Calculations on Ta2W2CN3 in #25 with PBEsol yield a heat of formation of -0.67 eV/atom.

With HSE06, we obtain for TiSnSe2Te2 in #12 (remark: doubtful: it includes the strain energy of another functional's geometry) a heat of formation of -0.58 eV/atom.

Calculations on Cu2In2S3Te in #5 with r²SCAN yield a heat of formation of -0.56 eV/atom.

Calculations on RuSi in #71 with HSE06 yield a heat of formation of -0.74 eV/atom. When RuSi (phase not stated) is measured, the formation enthalpy is -67 kJ/mol (298 K).

Calculations on Sc2AlN in #194 with r²SCAN yield a heat of formation of -1.26 eV/atom.

Calculations on BaAuP in P63/mmc with WC yield a heat of formation of -0.96 eV/atom.

Calculations on ScIr3Al2 in #123 with OFR2 yield a heat of formation of -0.97 eV/atom.

Calculations on Sc3AgIr2 in #164 with PET-OMAD-S (machine-learned potential) yield a heat of formation of -0.78 eV/atom.